First-principles data

LaZnIn (#157), Al atom occupying a Zn lattice site (next to 3 In and 6 La), 1/9 substitution by vdW-DF3-opt1 → density of states within about 0.4 eV of the Fermi level 0.690 states/eV per atom